Cu5ZnGa2 in No. 139 | r2SCAN | mean Bader basin volume (Cu) 12.3 Å³ | mean Bader basin volume (Zn) 11.9 Å³ | mean Bader basin volume (Ga) 13.4 Å³